DFT results

bare amorphous InGaZnO4, C atom (bonded to 3 H and Si; one of 3 alike) of intact adsorbed SiHMe3, coverage 0.86 per nm² | PBEsol ΔSCF on r²SCAN+rVV10 geometries (remark: its lab check passed, but had no case like this; one small patch, and a learned potential made the glass; at best metastable, as a reacted form is lower) | core-level C 1s binding energy (from the vacuum level of the adsorbate-free surface, calibrated to one measured line): 290.03 eV
gaseous CoOF, name: fluorooxocobalt | ωB97M-V//ωB97X-D3(BJ) (remark: not checked against measurements; a ground state's spin is unsure; spin-contaminated) | adiabatic ionization energy: 11.42 eV
bare, unpassivated (100) TiN, O atom (bonded to H, and to Ti of the surface) of intact adsorbed OH, surface coverage 0.86 nm⁻² | RPBE ΔSCF on r²SCAN+rVV10 geometries (remark: not checked against measurements) | core-level O 1s binding-energy shift (relative to O bonded to 2 H in gaseous H2O, after adding the adsorbate-free surface's work function): -6.19 eV
phosphosilicate glass (PSG) with P:Si = 1:8 (Si$_{32}$P$_{4}$O$_{74}$ model), reaction P=O + NH3 → P(NH2)-OH of one molecule with one P=O bond, minimum over the sampled bonds of this type | r²SCAN+rVV10 (remark: barely checked against measurements; the glass is a bond-switching model; probably about 0.2 eV too low, to judge by coupled cluster on molecules) | transition-state energy (relative to the free gas and the empty glass): 1.10 eV
OH-terminated amorphous Al$_{2}$O$_{3}$ (7.2 OH nm⁻²), reaction Mo(C6H6)2 → Mo(C6H6)* + C6H6 at a full inhibitor layer of bis(dimethylamino)dimethylsilane (bound by SiMe2(NMe2)2 + H* → SiC4H12N* + C2H7N; 1.8 per nm²), less one molecule per cell,, 10 Pa gas pressure, 1.11 nm² cell | transition-state theory on rev-vdW-DF2//r²SCAN+rVV10 (remark: not checked against measurements; from a constrained structure, not a true saddle; one patch of a glass that a learned potential made; the slab has a lower form; the true top may be higher; with estimated vibrations) | Arrhenius activation energy of the reaction from the adsorbed state (250 °C): 0.94 eV | log10 of the rate constant of the reaction from the adsorbed state in s⁻¹ (250 °C): 4.4
the reaction COH* → OH* + C* on Ru(0001) | RPBE//rev-vdW-DF2 (remark: not checked against measurements) | reaction energy (each species adsorbed separately): -0.01 eV
β-ZrF$_{4}$(100) with one ZrF$_{4}$ adunit, reaction Zr* + F* + Al(CH3)3(g) → Zr(CH3)* + AlF(CH3)2(g) at the added Zr atom (originally bonded to 6 F), 1.54 nm² supercell | ωB97M-V//r²SCAN+rVV10 (remark: not checked against measurements) | reaction energy of the ligand's uptake: 0.27 eV
bare m-HfO$_{2}$(001) surface, surface Hf atom (bonded to 4 O, and to 2 F of the adsorbate; 0.8 Å below the adsorbate-free surface's top heavy atom) beside reacted WF6 (split into F5OW (with O from the slab, on Hf) and F (on Hf)), surface coverage 0.95 nm⁻² | r²SCAN ΔSCF on r²SCAN+rVV10 geometries (remark: its lab check passed, but had no case like this; the surface is metastable, as it has a lower form; its calibration, in a metal, may not carry over; other products may be lower; less sure for a transition metal in a compound) | core-level Hf 4f7/2 binding energy (from the vacuum level of the adsorbate-free surface, calibrated to one measured line): 22.38 eV
SiH$_{3}$OC(CH$_{3}$)(CHC(CH$_{3}$)(O)) on the Co/Si termination of CoSi(100) | detailed balance with unit sticking on rev-vdW-DF2 (remark: this method missed its lab check on binding energies; a lower, chelated state may have been missed) | log10 of the desorption rate constant in s⁻¹ (200 °C): -10.8 | log10 of the desorption rate constant in s⁻¹ (300 °C): -5.4 | log10 of the desorption rate constant in s⁻¹ (400 °C): -1.7
O vacancy in the near-interface region of SiO$_{2}$ on strained Si$_{0.5}$Ge$_{0.5}$(001) (matched to Si), site in the amorphous SiO$_{2}$ film, 2.7 Å off interface 1, CN = 2 (Si) | HSE06 (remark: one site in one model) | net spin moment (charge state +1): 1 μB | shortest distance across the vacancy, Si-Si (charge state +1): 4.36 Å | largest Hirshfeld spin of one atom, on Si (charge state +1): 0.68 μB
amorphous Si3N4 with 4.3 NH2 and 4.3 NH per nm², reaction N-H* + MoCl5 → N-MoCl4* + HCl at a full inhibitor layer of trichloro(propyl)silane (bound by Si(nPr)Cl3 + H* → SiC3H7Cl2* + HCl; 2.6 per nm²), less one molecule per cell,, 1.16 nm² cell, gas at 10 Pa | transition-state theory on HSE06-D3(BJ)//r²SCAN+rVV10 (remark: not checked against measurements; from a constrained structure, not a true saddle; its edge-sharing tetrahedra may be unusually reactive; one patch of a glass that a learned potential made; the slab has a lower form; with estimated vibrations) | Arrhenius activation energy of the reaction from the adsorbed state (400 °C): 1.18 eV | log10 of the rate constant of the reaction from the adsorbed state in s⁻¹ (400 °C): 4.4 | log10 of the reaction probability per collision (400 °C): -7.6
monoclinic zirconia, nearest-neighbor $\mathrm{V_{O}}$–$\mathrm{F_{O}}$ pair, energetically preferred configuration in each charge state | DD-r²SCAN (remark: not checked against measurements) | relaxation volume (charge +1, Fermi level at the valence band top): -1.5 Å³ | relaxation volume (charge +1, Fermi level at the conduction band bottom): -1.1 Å³ | slope of the formation energy with tensile biaxial strain in the (001) plane (charge +1, Fermi level at the valence band top): 13 meV/% | slope of the formation energy with tensile strain under uniaxial stress along [100] (charge +1, Fermi level at the valence band top): 32 meV/%
reaction Ir(EtCp)(cod)(g) + 3/2 Al(CH3)2Cl(g) → IrAl(s) + 1/2 AlCl3(g) + cyclo[C(CCH2)CHCHCHCH](g) + 4 C2H4(g) + 1/4 C2H2(g) + 5/2 CH3(g), cod: 1,5-cyclooctadiene | ωB97M-V with measured sublimation enthalpies and rev-vdW-DF2's formation energy of the solid (remark: this method missed its lab check) | reaction enthalpy at 298 K: 7.92 eV
the reaction CHCHC* → CHC* + CH* on Hf/N-terminated HfN(100) | r²SCAN+rVV10//rev-vdW-DF2 (remark: not checked against measurements; the program warned about an electronic state) | reaction energy (each species adsorbed separately): 0.82 eV
hydroxylated wurtzite ZnO(0001) (5.6 bridging OH/nm²), Cl atom (bonded to Mo, and to Zn of the surface; Cl-Mo 2.69 Å, Cl-surface Zn 2.34 Å) of intact adsorbed MoO2Cl2, surface coverage 0.92 nm⁻² | PBEsol ΔSCF on r²SCAN+rVV10 geometries (remark: its lab check passed, but had no case like this; the slab has an unscreened polarization field; partly dissociated, with a bond stretched by over 18%; the slab's own field lowers the top's lines by roughly 0.2 eV against the substrate's; a bond of the surface opens) | core-level Cl 2p3/2 binding energy (from the vacuum level of the adsorbate-free surface, calibrated to one measured line): 201.96 eV
an O vacancy near the interface of SiO2 on the polar faces of GaN, 0.7 Å into the amorphous SiO2 from interface 1, the Ga face, (0001), of GaN against SiO2 | TASK (remark: one site in one model; one charge is only metastable; includes a wider rearrangement of the stack; the same calculation in HSE06 missed its lab check) | transition level above valence band of GaN (-1/-2): 3.60 eV
isolated neutral Y–In atom pair, different orbitals for different spins, lowest state found | scalar-relativistic r²SCAN | expectation value of S² (0.3 Å apart): 6.01 | expectation value of S² (0.35 Å apart): 6.01 | expectation value of S² (0.4 Å apart): 2.01 | expectation value of S² (0.45 Å apart): 2.05 | expectation value of S² (0.5 Å apart): 6.01 | expectation value of S² (0.6 Å apart): 6.01
reaction Ru(CH3C(O)CC(CH3)O)(acac)(CO)2* → Ru(acac)(CO)2* + CH3C(O)CC(CH3)O* on Al-terminated RuAl(100), acac: acetylacetonate | optB88-vdW//rev-vdW-DF2 (remark: the same calculation in rev-vdW-DF2 missed its lab check; a bond is so stretched that an adsorbate may be little more than its pieces; the barrier may be too low, as DFT didn't follow the whole path) | activation barrier from the adsorbed reactant: 0.49 eV
Cu [Fm-3m], Cl on Cu's site | RPBE (remark: not checked against measurements) | formation energy relative to that of Cl's most stable site: 0.00 eV
ZrO$_{2}$ with the monoclinic P21/c structure and dual cation substitution by Al (6.25%) and V (6.25%), unstressed, disorder represented by a single Zr$_{28}$Al$_{2}$V$_{2}$O$_{64}$ quasirandom cell | r²SCAN+rVV10 | effective coordination number of O: 3.1 | mean bond length of O: 2.078 Å
In$_{2}$O$_{3}$ with an amorphous structure, In atom (bonded to 6 O; 3.26 Å from the defect) at interstitial H (charge -1; as H on metal; nearest metals In at 1.8 Å, In at 2.0 Å, In at 2.8 Å, In at 3.2 Å and In at 3.3 Å) | HSE06 on r²SCAN geometries (remark: such values missed their lab check, which had only other elements; a learned potential made the glass; usually not the lowest form at this charge) | quadrupole coupling C_Q of ¹¹⁵In: 212 MHz
formation of [Hf(C$_{3}$H$_{6}$NO$_{2}$)(OH)$_{3}$(H$_{2}$O)] from [Hf(OH)$_{4}$(H$_{2}$O)$_{2}$] and C$_{3}$H$_{7}$NO$_{2}$ in aqueous solution with release of 2 H$_{2}$O, ligand, in any protonation state: β-alaninate | DLPNO-CCSD(T)/CBS//B3LYP-D4 plus ωB97M-V/SMD solvation with no outer waters (remark: not checked against measurements, and ωB97M-V/SMD's mean absolute error on binding constants is 8.1 log units) | log10 of the equilibrium constant at 25 °C: 5.9
hydroxylated (101) face of α-cristobalite SiO$_{2}$ with 4.9 OH nm⁻² present as single silanols, band of the O-H stretch of weakly hydrogen-bonded OH bonded to Si (2 modes per cell) at the reacting site before the step O-HfCl3* + H2O → O-HfCl2(OH)* + HCl (earlier: HfCl4 binds at O-H and loses Cl as HCl), 1.6 nm² surface cell | PBEsol (remark: not checked against measurements) | infrared intensity (per cell, field normal to the surface): 140 km/mol
reactant complex of the gas-phase reaction Mo(MeCp)(CO)2(NO) + Si(NH2)4 → Mo(NH2)(CO)2(NO) + Si(NH2)3(cyclo[C(CH3)CHCHCHCH]), singlet; second reactant: a molecular model of an amino group; surface modeled: silicon nitride | ωB97X-D3(BJ) | entropy at 298 K and 1 bar relative to the separated reactants: -162.1 J/(mol K) | total Hirshfeld charge on the first reactant's atoms: 0.00 e